| Formula | Symmetry | Theory | Result |
|---|---|---|---|
| Pd2RhSb | F-43m | r²SCAN | electrons per atom (filled shells, Sb 5p) 3.2; band centre from the Fermi level (filled shells, Sb 5p) -4.79 eV |
| Zn4MnOS4 | Cm | r²SCAN | electrons per atom (filled shells, Zn 3d) 10; band centre from the valence band top (filled shells, Zn 3d) -6.22 eV; electrons per atom (filled shells, Mn 3d) 5.3; band centre from the valence band top (filled shells, Mn 3d) -2.18 eV; electrons per atom (filled shells, O 2p) 5.3; band centre from the valence band top (filled shells, O 2p) -3.64 eV |
| BaSn3O4 | P-62c | r²SCAN | electrons per atom (filled shells, O 2p) 5.0; band centre from the valence band top (filled shells, O 2p) -3.33 eV |
| C11H16N2O2S | P-1, triclinic | r2SCAN+rVV10 | electrons per atom (filled shells, N 2p) 3.4; band centre from the valence band top (filled shells, N 2p) -4.66 eV; electrons per atom (filled shells, S 3p) 1.4; band centre from the valence band top (filled shells, S 3p) -7.51 eV |
| LaRhBi | Pnma, orthorhombic | r²SCAN | electrons per atom (filled shells, Bi 6s) 1.6; band centre from the Fermi level (filled shells, Bi 6s) -11.14 eV; electrons per atom (filled shells, Bi 6p) 3.3; band centre from the Fermi level (filled shells, Bi 6p) -2.95 eV |
| NaSnP | P6_3mc, hexagonal | r2SCAN+rVV10 | electrons per atom (filled shells, Sn 5s) 1.6; band centre from the valence band top (filled shells, Sn 5s) -6.70 eV; electrons per atom (filled shells, Sn 5p) 2.4; electrons per atom (filled shells, P 3p) 3.9; band centre from the valence band top (filled shells, P 3p) -2.79 eV |
| RhPtBi6 | C2/m | r2SCAN+rVV10 | electrons per atom (filled shells, Rh 4d) 8.4; band centre from the Fermi level (filled shells, Rh 4d) -2.78 eV; electrons per atom (filled shells, Pt 5d) 9.0; band centre from the Fermi level (filled shells, Pt 5d) -3.91 eV; electrons per atom (filled shells, Bi 6s) 1.8; band centre from the Fermi level (filled shells, Bi 6s) -11.23 eV |
| Y4GeSi3 | Pmm2, orthorhombic | r²SCAN | electrons per atom (filled shells, Si 3p) 2.9; band centre from the Fermi level (filled shells, Si 3p) -2.98 eV |
| LaPd9Bi2 | P4/mmm | r²SCAN | electrons per atom (filled shells, La 5d) 2.2; band centre from the Fermi level (filled shells, La 5d) -3.13 eV; electrons per atom (filled shells, La 4f) 0.3; band centre from the Fermi level (filled shells, La 4f) -2.54 eV; electrons per atom (filled shells, Pd 4d) 9.3; band centre from the Fermi level (filled shells, Pd 4d) -2.83 eV |
| Ti5MoAl2 | I4/mmm | r²SCAN | electrons per atom (filled shells, Ti 3d) 2.9; band centre from the Fermi level (filled shells, Ti 3d) -1.35 eV; electrons per atom (filled shells, Mo 4d) 5.5; band centre from the Fermi level (filled shells, Mo 4d) -1.67 eV; electrons per atom (filled shells, Al 3p) 2.5; band centre from the Fermi level (filled shells, Al 3p) -2.50 eV |
| C18H54B2P2Si4 | P-1, triclinic | r2SCAN+rVV10 | electrons per atom (filled shells, Si 3p) 1.9; electrons per atom (filled shells, B 2p) 2.8; band centre from the valence band top (filled shells, B 2p) -1.03 eV; electrons per atom (filled shells, C 2p) 3.6; band centre from the valence band top (filled shells, C 2p) -3.33 eV; electrons per atom (filled shells, P 3p) 2.7 |
| Ni3Cu4Au2 | C2/m, monoclinic | r²SCAN | electrons per atom (filled shells, Ni 3d) 9.0; band centre from the Fermi level (filled shells, Ni 3d) -1.36 eV; electrons per atom (filled shells, Cu 3d) 9.8; band centre from the Fermi level (filled shells, Cu 3d) -2.69 eV; electrons per atom (filled shells, Au 5d) 9.7; band centre from the Fermi level (filled shells, Au 5d) -5.18 eV |
| Y2NbC2 | C2/c, monoclinic | r²SCAN | electrons per atom (filled shells, Y 4d) 1.9; electrons per atom (filled shells, Nb 4d) 3.9; electrons per atom (filled shells, C 2p) 3.3; band centre from the Fermi level (filled shells, C 2p) -2.79 eV |
| ZnGa3ON3 | P1, triclinic | r²SCAN | electrons per atom (filled shells, O 2p) 5.1; band centre from the valence band top (filled shells, O 2p) -4.19 eV; electrons per atom (filled shells, N 2p) 4.4; band centre from the valence band top (filled shells, N 2p) -2.80 eV |
| C13H9CoN5O5 | C2/c, monoclinic | r2SCAN+rVV10 | electrons per atom (filled shells, Co 3d) 7.2; band centre from the valence band top (filled shells, Co 3d) -1.83 eV; electrons per atom (filled shells, C 2p) 2.6; band centre from the valence band top (filled shells, C 2p) -5.95 eV; electrons per atom (filled shells, O 2p) 4.6; band centre from the valence band top (filled shells, O 2p) -4.56 eV |
| Ba2HgBi2 | Cmc21 | r2SCAN+rVV10 | electrons per atom (filled shells, Ba 5p) 6.0; band centre from the Fermi level (filled shells, Ba 5p) -13.87 eV; electrons per atom (filled shells, Hg 5d) 10; band centre from the Fermi level (filled shells, Hg 5d) -7.24 eV; electrons per atom (filled shells, Bi 6s) 1.9; band centre from the Fermi level (filled shells, Bi 6s) -10.39 eV |
| LiBiW2O8 | P2/c, monoclinic | r²SCAN | electrons per atom (filled shells, O 2p) 4.9; band centre from the valence band top (filled shells, O 2p) -3.42 eV |
| EuTa2O6 | Pnma | r²SCAN | electrons per atom (filled shells, O 2p) 4.9; band centre from the valence band top (filled shells, O 2p) -5.97 eV |
| Ba5TeS4 | C2/m, monoclinic | r2SCAN+rVV10 | electrons per atom (filled shells, S 3p) 5.5; band centre from the valence band top (filled shells, S 3p) -1.27 eV |
| Y6RuIn3 | P21/m | r²SCAN | electrons per atom (filled shells, In 5p) 2.3; band centre from the Fermi level (filled shells, In 5p) -1.96 eV |
| Ti5Co6Ga | Immm, orthorhombic | r²SCAN | electrons per atom (filled shells, Ga 4p) 2.9; band centre from the Fermi level (filled shells, Ga 4p) -3.56 eV |
| TaPdZn2 | P4/mmm, tetragonal | r²SCAN | electrons per atom (filled shells, Ta 5d) 4.5; band centre from the Fermi level (filled shells, Ta 5d) -2.06 eV; electrons per atom (filled shells, Pd 4d) 9.5; band centre from the Fermi level (filled shells, Pd 4d) -3.15 eV; electrons per atom (filled shells, Zn 3d) 9.9; band centre from the Fermi level (filled shells, Zn 3d) -7.31 eV |
| Cs2GeH4 | P21/m | r2SCAN+rVV10 | electrons per atom (filled shells, Cs 5p) 6.0; band centre from the valence band top (filled shells, Cs 5p) -8.48 eV; electrons per atom (filled shells, Ge 4s) 1.5; band centre from the valence band top (filled shells, Ge 4s) -7.44 eV; electrons per atom (filled shells, Ge 4p) 2.9; band centre from the valence band top (filled shells, Ge 4p) -2.50 eV |
| LuY15O24 | C2, monoclinic | r²SCAN | electrons per atom (filled shells, O 2p) 4.9; band centre from the valence band top (filled shells, O 2p) -1.44 eV |